Sn2Rh (Cmce, no. 64) ([100] axis strained uniaxially by +1%) was studied in r2SCAN, where its theoretical band gap equals 0.0 eV. Experimentally, unstrained Sn2Rh (C16, I4/mcm) has a band gap of 0 eV (a metal, no gap).